First-principles data

HSE06 predicts that a substitutional Te impurity in Si (charge +1, spin 1/2, about Td symmetry, nucleus: Si with 4 Si at 2.36 Å, 4.26 Å from the atom with the most spin, mean of 12 alike) (remark: probably depends on the cell's size; sensitive to the k-mesh) has a Voronoi atomic spin population ρ of 0.002 electrons and a site-projected net spin of s character (PAW sphere) of 0.001 electrons.